a Ge vacancy near the interface of SiO2 on Ge(001) (2.0 Å into the Ge from interface 1, at a site bonded to 4 Ge) was studied in hybrid DFT (HSE06) (remark: one site in one model; shallow levels aren't counted), where its stable charge with the Fermi level at the VBM of Ge equals 0.00 e and its stable charge with the Fermi level at the CBM of Ge equals -2 e.